## cubic AlHfFe$_2$ in Fm$\bar{3}$m, No. 225
r2SCAN meta-GGA results
root-mean-square Fermi velocity: 2.14 10⁵ m/s
plasma frequency along a: 2.75 eV
plasma frequency along b: 2.75 eV
plasma frequency along c: 2.75 eV

## α′-CoFe
r2SCAN meta-GGA results
root-mean-square Fermi velocity: 8.49 10⁵ m/s
plasma frequency along a: 7.20 eV
plasma frequency along b: 7.20 eV
plasma frequency along c: 7.20 eV